Relaxed structures from a DFT study of these cases:
- solid Ru(GeCl3)2(CO)4; molecular crystal
- gaseous Ru(GeCl3)2(CO)4

They can include metastable forms, forms that only their symmetry keeps from distorting, and reference structures, such as a clean host or a free molecule. Many lattices were held, and may come from another functional.

The crystal (Ru(GeCl3)2(CO)4), relaxed in rev-vdW-DF2 with the lattice free:
{"group": "P2_1/c", "cell": {"a": 8.3, "b": 10.08, "c": 11.596, "beta": 129.77}, "sites": [["C", "4e", 0.2895, 0.0293, 0.2825], ["C", "4e", 0.3718, 0.1353, 0.5409], ["Cl", "4e", 0.0561, 0.1646, 0.7267], ["Cl", "4e", 0.2294, 0.6417, 0.1556], ["Cl", "4e", 0.3656, 0.6236, 0.5174], ["Ge", "4e", 0.2661, 0.6697, 0.9861], ["O", "4e", 0.1688, 0.0436, 0.1553], ["O", "4e", 0.3, 0.2127, 0.5686], ["Ru", "2d", 0.5, 0, 0.5]]}

A free molecule (4 C, 6 Cl, 2 Ge, 4 O and 1 Ru atoms), relaxed in rev-vdW-DF2:
17
pbc="F F F"
O 1.141 0.894 2.747
O -2.33 2.032 0.305
O -1.141 -0.894 -2.747
O 2.33 -2.032 -0.305
Cl -2.988 -1.018 2.374
Cl -0.084 -2.872 2.641
Cl -2.163 -3.309 -0.087
Cl 2.988 1.018 -2.374
Cl 0.084 2.872 -2.641
Cl 2.163 3.309 0.087
C 0.722 0.567 1.731
C -1.472 1.279 0.194
C -0.722 -0.567 -1.731
C 1.472 -1.279 -0.194
Ge -1.314 -1.78 1.209
Ge 1.314 1.78 -1.209
Ru 0 0 0

A free molecule (4 C, 6 Cl, 2 Ge, 4 O and 1 Ru atoms), relaxed in rev-vdW-DF2:
17
pbc="F F F"
O 2.007 -0.148 -2.32
O 1.438 2.493 1.17
O -2.053 0.152 2.373
O -1.522 -2.487 -1.073
Cl 3.274 -0.634 2.112
Cl 2.156 -3.231 0.122
Cl 0.502 -2.479 3.063
Cl -2.522 0.579 -2.98
Cl -2.941 2.659 -0.244
Cl -0.231 3.089 -2.347
C 1.257 -0.093 -1.453
C 0.905 1.57 0.746
C -1.303 0.096 1.507
C -0.968 -1.566 -0.673
Ge 1.461 -1.559 1.338
Ge -1.436 1.557 -1.367
Ru -0.024 0.002 0.027
